Computed values

crystal & case & method & result \\
\hline
the second transition state in the aqueous cleavage of the Ga-N bond of GaF2(H2O)-NHGa(OH)2(H2O) (a cluster model of GaN) by F⁻ & 3 further explicit waters, etchant at 1 mol/L, a path on which the metal first binds the new group; at this point: Ga-N breaks & ωB97M-V/SMD//B3LYP-D4 & Ga-N Wiberg bond order (bond to the leaving group) 0.10; intrinsic atomic orbital charge on the central Ga 1.45 e; intrinsic atomic orbital charge on the leaving N -0.99 e \\
second intermediate in the aqueous cleavage of the Ga-N bond of Ga(OH)2(H2O)-NHGa(OH)2(H2O) (a cluster model of GaN) by oxalic acid & 3 further explicit waters, etchant at 1 mol/L, a path on which the metal first binds the new group; at this point: with the bond whole and a new group other than water on the metal & ωB97M-V/SMD//B3LYP-D4 & Ga-N Wiberg bond order (bond to the leaving group) 0.50 \\